| Crystal | Case | Method | Remark | ⁷¹Ga NMR quadrupolar coupling parameter C_Q [MHz] |
|---|---|---|---|---|
| amorphous InGaZnO4 of low density (4.75 g/cm³) | Ga atom (bonded to 4 O at 1.81 to 1.89 Å) (the 2nd highest in coupling of 4 such), defect-free, quenched sample 8 | r²SCAN with semicore states | such values missed their lab check; a learned potential made the glass | 14.9 |